DFT results

1. amorphous In-Ga-Zn oxide (In:Ga:Zn = 1:4:1), In atom (neighbours O at 2.11, 2.20, 2.20, 2.23, 2.24 and 2.33 Å; nearest metal Ga at 3.26 Å; 4.68 Å from the defect) at an O vacancy (charge +1; the missing O was bonded to 1 In, 2 Ga and 1 Zn; nearest metals In at 2.1 Å, Ga at 2.4 Å, Zn at 2.6 Å, Ga at 2.8 Å and Zn at 3.2 Å): DFT-r2SCAN (remark: a learned potential made the glass; this form is never the stable one in HSE06) integrated s spin density within the atom's PAW sphere 0.003 electrons, p spin population ρ_p inside the atom's PAW sphere 0.000 electrons, d component of the site-projected spin magnetisation (PAW sphere) 0.000 electrons
2. a-Ga-Zn-O (cation ratio Ga:Zn = 1:1), Ga atom (neighbours O at 1.81, 1.85 and 1.90 Å; H at 1.62 Å; nearest metal Zn at 3.00 Å; 1.62 Å from the defect) at an O vacancy holding one H (charge 0; as H on metal; the missing O was bonded to 2 Ga and 1 Zn; nearest metals Zn at 1.8 Å, Ga at 1.9 Å, Ga at 2.1 Å, Zn at 3.4 Å and Ga at 3.5 Å): DFT-r2SCAN (remark: a learned potential made the glass; this form is never the stable one in HSE06) integrated s spin density within the atom's PAW sphere 0.023 electrons, p spin population ρ_p inside the atom's PAW sphere 0.028 electrons, d component of the site-projected spin magnetisation (PAW sphere) 0.003 electrons
3. amorphous oxide with a metal composition of In:Ga:Zn = 5:1:3, O atom (neighbours In at 2.00 Å (which has 5 O), In at 2.04 Å (5 O), In at 2.09 Å (6 O); 2.96 Å from the defect) at an O vacancy (charge +1; the missing O was bonded to 3 In and 1 Zn; nearest metals Zn at 1.8 Å, In at 2.2 Å, In at 2.3 Å, In at 2.5 Å and In at 3.6 Å): DFT-r2SCAN (remark: a learned potential made the glass; it may ionize in a larger cell; this form is never the stable one in HSE06) integrated s spin density within the atom's PAW sphere 0.004 electrons, p spin population ρ_p inside the atom's PAW sphere 0.042 electrons
4. melt-quenched amorphous InGaZnO4 (quench rate 270 K/ps), In atom (neighbours O at 2.06, 2.08, 2.14, 2.19 and 2.23 Å; nearest metal Zn at 3.06 Å; 5.03 Å from the defect) at interstitial H (charge 0; as H on metal; nearest metals Zn at 1.7 Å, Zn at 1.7 Å, Zn at 2.6 Å, Zn at 2.7 Å and Zn at 3.0 Å): DFT-r2SCAN (remark: a learned potential made the glass; this form is never the stable one in HSE06) integrated s spin density within the atom's PAW sphere -0.001 electrons, p spin population ρ_p inside the atom's PAW sphere 0.000 electrons, d component of the site-projected spin magnetisation (PAW sphere) 0.001 electrons